{"formula": "tetragonal Li2RaSiS4", "sg": "No. 121", "xc": "r²SCAN", "average volume per atom [A^3/atom]": 23}
{"formula": "hexagonal YSH", "sg": "No. 194", "case": "ε_biax = +1% in the (11-20) plane", "xc": "PBEsol", "average volume per atom [A^3/atom]": 15}